{"compound": "NiCoRuSi2", "space_group": "Pmma", "method": "DFT (PBEsol)", "V/N [Å³ per atom]": 12.3}